Computed values

Ti2Ta2Mo3 in C2/m | r²SCAN (remark: metallic, and in good metals electrons carry most of the heat) | bulk over shear modulus: 2.98 | longitudinal sound speed: 5.19 km/s | transverse sound speed: 2.50 km/s | mean sound speed: 2.81 km/s | Debye temperature: 329 K | minimum lattice thermal conductivity: 0.88 W/(m K)
Cs2MnSnCl6 in Fm-3m | r2SCAN+U+rVV10 | sizes of spin moments (with spin-orbit coupling, Mn): 4.45 μB
C11H16N4O in P-1 | r2SCAN+rVV10 | mean electron mass: 3.20 m_e
Sr2CuRhO5 in Cmc21 | r2SCAN+U | electrons per atom (filled shells, Cu 3d): 9.2 | band centre from the valence band top (filled shells, Cu 3d): -3.69 eV | electrons per atom (filled shells, Rh 4d): 7.1 | band centre from the valence band top (filled shells, Rh 4d): -3.18 eV | electrons per atom (filled shells, O 2p): 5.1 | band centre from the valence band top (filled shells, O 2p): -2.89 eV
Ca3NiAu in C2/m | r²SCAN | field gradient Vzz (Ni): 1.71 ×10²¹ V/m² | field gradient's asymmetry (Ni): 0.61 | quadrupole coupling size (Ni): 6.69 MHz | highest NQR line (Ni): 3.55 MHz
CoRhPt in C2/m | r²SCAN | resistivity times mean free path along worst axis: 12.4 ×10⁻¹⁶ Ω m² | spin polarisation of current: 34 %
Ba2ReO5 in Pnma | r²SCAN | elastic constant (C11): 144 GPa | elastic constant (C12): 48.5 GPa | elastic constant (C13): 51.8 GPa | elastic constant (C22): 171 GPa | elastic constant (C23): 56.0 GPa | elastic constant (C33): 152 GPa
Tl3ScCr2Se6 in C2/m | r²SCAN | states at Fermi level with spin-orbit coupling: 0.06 per eV per atom
Ag9InAl2 in P4/mmm | r²SCAN | colour CIELAB (L*): 91 | colour CIELAB (a*): 0.00 | colour CIELAB (b*): 9 | colour CIELAB (C*): 9
HfCoC in P-62m | r²SCAN | states at the Fermi level per eV per atom of its element (Hf 5d): 0.22 | states at the Fermi level per eV per atom of its element (Co 3d): 0.27 | states at the Fermi level per eV per atom of its element (C 2p): 0.089
FeCrO2Br2 in Pmm2 | r2SCAN+U+rVV10 | hole mass within layers: 0.85 m_e | hole density of states mass: 2.8 m_e | effective density of valence states at 300 K: 1.2e+20 per cm³ | distance to the next valence band of its spin: 0.10 eV | distance to the valence top of the other spin: 0.26 eV
RhPd2Sn2 in Cmc21 | r²SCAN | interband ε2 (3 eV): 12 | interband ε2 (5 eV): 8.4
Mg2PdGa2 in C2/m | r²SCAN | wavelength (dip in reflectance): 470 nm | reflectance (dip in reflectance): 57 %
Ba2MnO4 in Pnma | r2SCAN+U | distance to the next valence band of its spin: 0.00 eV
Ca3Ni6GaB2 in R-3m | r²SCAN | field gradient Vzz (Ni): -1.52 ×10²¹ V/m² | field gradient's asymmetry (Ni): 0.38 | quadrupole coupling size (Ni): 5.95 MHz | highest NQR line (Ni): 3.04 MHz | field gradient Vzz (Ga): -1.60 ×10²¹ V/m² | field gradient's asymmetry (Ga): 0.00
NaCeRhH6 in F-43m | r²SCAN | reflectance (450 nm): 11 % | reflectance (550 nm): 14 % | reflectance (633 nm): 15 % | reflectance (650 nm): 15 %